1. TiSiN2O (Cc): PBE average distance from Ti to its 5 nearest neighbors 2.140 Å